First-principles data

DFT (r2SCAN) gives an In atom (bonded to 5 O; 3.03 Å from the defect) at interstitial H (charge -1; as H on metal; nearest metals Ga at 1.7 Å, Zn at 1.8 Å, Zn at 2.6 Å, In at 3.0 Å and Ga at 3.1 Å) in non-crystalline InGaZnO4 formed by cooling at 270 kelvin per picosecond (remark: not checked against measurements; a learned potential made the glass; usually not the lowest form at this charge; without the cell's charged background, about 0.2 eV higher per unit of positive charge; with the core hole its sign may differ) an In 1s XPS binding energy shift (initial-state approximation) referenced to the mean of all In sites in the defect-free film of -0.17 eV and an In 1s BE shift (initial state only, same atom, defective minus pristine) of -0.10 eV.